[GGA-PBEsol] SrTaP2I (Ima2, #46): DOS within ~0.2 eV of E_F = 0.277 states/eV per atom
[GGA-PBE] tungsten molybdenum nitride (WMoN2) (P6_3/mmc, #194), -1.6% biaxial strain in the (0001) plane: DOS within ~0.2 eV of E_F = 0.354 states/eV per atom, strain energy = 13.08 meV atom⁻¹, mean in-plane stress σ_∥ (positive = tensile) = -12.71 GPa
[LDA] scandium bismuth telluride (Sc2Bi2Te3) (R-3m, #166): DOS within ~0.2 eV of E_F = 0.265 states/eV per atom
[LDA] scandium tantalum bismuth chloride (ScTaBi2Cl2) (P2/m, #10), at 4 GPa: DOS within ~0.2 eV of E_F = 0.520 states/eV per atom
[r²SCAN] Pb4C3Ge (Amm2, #38), -2% biaxial strain in the (010) plane: DOS within ~0.2 eV of E_F = 0.175 states/eV per atom, strain energy = 7.719 meV atom⁻¹, mean in-plane stress σ_∥ (positive = tensile) = -2.713 GPa
[PBEsol+SOC] TaNb3C4 (Cmmm): DOS within ~0.2 eV of E_F = 0.351 states/eV per atom
[GGA-PBE] NiO (Fm-3m), +0.8% biaxial strain in the (110) plane (remark: not the ground state): DOS within ~0.2 eV of E_F = 0.522 states/eV per atom, Fermi-surface average of v_F = 2.807 10⁵ m/s, degree of spin polarisation around E_F = 9.99 %, largest single-site spin moment (m_max) = 1.483 μ_B [measured: unstrained NiO (Fm-3m): ordered moment 2 μB (for Ni, bulk)]
[revPBE] hafnium titanium nitride (HfTiN2) (P4/mmm, #123), +0.5% biaxial strain in the (100) plane: DOS within ~0.2 eV of E_F = 0.400 states/eV per atom, Fermi-surface average of v_F = 7.529 10⁵ m/s
[WC] nickel (Ni), at 4.5 GPa: DOS within ~0.2 eV of E_F = 1.614 states/eV per atom, Fermi-surface average of v_F = 2.883 10⁵ m/s, degree of spin polarisation around E_F = -79.07 %, largest single-site spin moment (m_max) = 0.655 μ_B, enthalpy referenced to the hcp (A3) phase = -30.82 meV atom⁻¹ [measured: Ni (fcc, Fm-3m) at ambient pressure: ordered moment 0.6 μB (for Ni, 0 K, neutron diffraction)]
[r²SCAN] platinum palladium silicide (PtPdSi2) (Pmc2_1, #26), +2% uniaxial strain along [001], other dimensions held: DOS within ~0.2 eV of E_F = 0.237 states/eV per atom, strain energy = 5.197 meV atom⁻¹, longitudinal stress in uniaxial tension (+) or compression (−) = 5.188 GPa
[PBE+D3(BJ)] TaWS2Se2 (P3m1), -4.5% biaxial strain in the (0001) plane, other dimensions held: DOS within ~0.2 eV of E_F = 0.516 states/eV per atom, strain energy = 68.43 meV atom⁻¹, mean in-plane stress σ_∥ (positive = tensile) = -13.47 GPa
[GGA-PBEsol] Sr-Pb compound SrPb3 (Pm-3m, #221), +2% biaxial strain in the (111) plane: DOS within ~0.2 eV of E_F = 0.347 states/eV per atom, strain energy = 5.651 meV atom⁻¹, mean in-plane stress σ_∥ (positive = tensile) = 1.470 GPa
[LDA] ScB3N4 (Imm2, #44), on the lattice of AlB3N4: DOS within ~0.2 eV of E_F = 0.197 states/eV per atom
[RPBE] hafnium zirconium carbide (Hf2Zr3C5) (R-3m, #166): DOS within ~0.2 eV of E_F = 0.147 states/eV per atom
[r²SCAN] B2 NiMn (Pm-3m): DOS within ~0.2 eV of E_F = 0.511 states/eV per atom, Fermi-surface average of v_F = 4.174 10⁵ m/s, degree of spin polarisation around E_F = -37.36 %, largest single-site spin moment (m_max) = 3.852 μ_B
[GGA-PBE] calcium silver scandium nitride (CaAgScN2) (R3m, #160): DOS within ~0.2 eV of E_F = 0.536 states/eV per atom